Calculations on the hafnium platinum sulfide HfPtS₄ in P3̄m1, No. 164 (+1% biaxial strain in the (0001) plane) with HSE06+D3 yield a calculated minimum direct band gap of 2.161 eV, an E_strain of 2.558 meV atom⁻¹ and a direction-averaged in-plane stress σ_ip (positive for tension) of 2.030 GPa. Calculations on Zn₂InPN₄ in I4̄, No. 82 with HSE06 yield an electron band mass of 0.28 m₀. Calculations on SiO2 in C2 (+1.5% uniaxial strain along [100], other dimensions held) with CHGNet 0.3.0 (machine-learned potential) yield an E_strain of 1.005 meV atom⁻¹ and a uniaxial stress (tension positive) of 1.268 GPa. Calculations on Zn2SnSiAs4 in I-42m (-1.6% biaxial strain in the (001) plane) with PBEsol (remark: without LO-TO splitting) yield a top zone-centre optical mode of 413 cm^-1. Calculations on the Ba-Pt-Ag compound Ba₆PtAg in Amm2, No. 38 (on the lattice of Ca6PtAg) with PET-OMat-S (machine-learned potential) (remark: without LO-TO splitting) yield a top zone-centre optical mode of 128 cm^-1. Calculations on FrCsAgAlCl6 in F-43m with r2SCAN+rVV10+SOC (remark: doubtful) yield a harmonic mean of the directional hole effective masses of 1.304 m₀. With PET-MAD-S 1.6 (machine-learned potential), we obtain for the tin silicide SnSi₇ in R3m, No. 160 an average volume per atom of 22 Å³/atom. Calculations on MgGeP2 in P-4m2 (-1.5% uniaxial strain along [100]) with PET-OMat-S (machine-learned potential) yield an average volume per atom of 22 Å³/atom.